rev-vdW-DF2//r²SCAN+rVV10 run on MeOH adsorbed on dried amorphous SiO2, with strained, exposed Si and 1.4 free OH per nm², coverage 0.69 per nm², intact (remark: the same calculation in r2SCAN+rVV10 missed its lab check; one small patch, and a learned potential made the glass; the surface is metastable, as it has a lower form) finished: electronic adsorption energy ΔE_ads, exothermic negative = -1.19 eV
HSE06 on r²SCAN geometries run on InGaZnO4 with an amorphous structure, O atom (bonded to 1 In and 2 Ga at 1.84 to 2.24 Å), defect-free, quenched sample 3 (remark: such values missed their lab check; a learned potential made the glass) finished: ¹⁷O NMR quadrupolar coupling parameter C_Q = 4.32 MHz